An atomically thin sheet of Bi1 Sb1 Sc2 Te6 [Pm] (1L) was studied in rev-vdW-DF2, where its energy of formation equals -0.62 eV per atom.

Within HSE06, the Pt$_{\mathrm{Ni}}$ defect in Ga1 Ni2 O4 [I4$_1$/amd] (1 out of 8) is found to have a net spin moment of the cell of 12 μB and a largest spin moment on one atom of 1.691 μB.

The In$_{\mathrm{Ag}}$ defect (next to 12 Ag) in Ag2 Al1 [P4/nmm] (1 out of 16) was studied in MACE-MPA-0 (machine-learned potential), where its substitution energy equals -0.25 eV.

The neutral v$_{\mathrm{O}}$ defect in Na1 O2 Tl1 [P6$_3$/mmc] (32-site supercell, all Δμ = 0 relative to the elemental phases) was studied in r2SCAN+D3(BJ), where its defect formation energy equals 2.65 eV.